compound; symmetry; case; method; remark; result
GeO₄Sn; Cmmm, No. 65; (001) biaxial strain, ε = +3%; rev-vdW-DF2; -; calculated smallest valence-to-conduction band gap at the same k-point 0.146 eV
C₅Ge₂Si₅; Cm, No. 8; at 12 gigapascals; r2SCAN; doubtful: the cells may differ in a second way, such as a distortion that only some of them made, so their differences needn't come from the stated change; volumetric change -13.13 %